An As atom (bonded to 2 H and C, and to Cu of the surface) of intact adsorbed AsH2(tBu) on pristine Cu(111) (coverage 1.14 × 10¹⁴ cm⁻²) was studied in PBEsol ΔSCF on r²SCAN+rVV10 geometries (remark: its lab check passed, but had no case like this; its calibration, in a metal, may not carry over), where its As 3d5/2 BE (vs. EF, one-point calibration to experiment) equals 42.34 eV.